Crystal, Space group, System, Functional, Remark, Result
Cr2Ti4O11, C2/m, -, PBE+U, -, length of lattice vector a 15.05 Å; unit-cell parameter b 3.478 Å; c 10.20 Å; conventional unit cell angle β 130.1 degrees
GeBi₂Te₄, -, 2D sheet, DFT (LDA), doubtful, electron affinity 4.97 eV